Simulation summary

Compound & Symmetry & Case & Theory & Average nearest-neighbor distance ⟨d$_{NN}$⟩ [angstrom] & Slab thickness between the outermost nuclei [angstrom] & Minimum nearest-neighbour distance [angstrom] \\
\hline
Ba$_2$PtPdGa$_6$ & No. 166 & (11$\bar{2}$0) surface, d$_{slab}$ = 13.1 Å & r2SCAN & 2.666 & 12.21 & 2.406 \\